## Ca3 O5 Zr1 (Pm, No. 6)
DFT-r2SCAN results
density: 3.98 g/cm³
energy above competing phases: 37 meV/atom
cohesive energy: 6.30 eV/atom

## Cu6 La1 O24 Ta4 Tc4 (P23, No. 195)
r2SCAN+U results
density: 7.72 g/cm³

## S1 Sb2 (R-3m, No. 166)
r2SCAN+rVV10 results
density: 4.31 g/cm³
energy above competing phases: 504 meV/atom
cohesive energy: 2.54 eV/atom
states at Fermi level: 0.07 per eV per atom

## La2 Rh1 Se6 Zn1 (P1, No. 1)
r2SCAN+rVV10 results
density: 6.46 g/cm³
energy above competing phases: 53 meV/atom
cohesive energy: 4.67 eV/atom
states at Fermi level: 0.02 per eV per atom

## MgNiFe2Mo2O8 (C2/m)
r2SCAN+U results
density: 5.45 g/cm³
energy above competing phases: 13 meV/atom

## Bi1 In1 Se5 W1 (C2/m, No. 12)
r2SCAN+rVV10 results
density: 6.12 g/cm³
energy above competing phases: 361 meV/atom
cohesive energy: 3.60 eV/atom

## Hf2 N1 P1 S1 (R-3m, No. 166)
r2SCAN+rVV10 results
density: 8.24 g/cm³
energy above competing phases: 58 meV/atom
cohesive energy: 6.66 eV/atom
states at Fermi level: 0.06 per eV per atom

## Br1 S1 Sc1 (Pmmn, No. 59)
r2SCAN+rVV10 results
density: 3.43 g/cm³
energy above competing phases: -9 meV/atom
cohesive energy: 5.03 eV/atom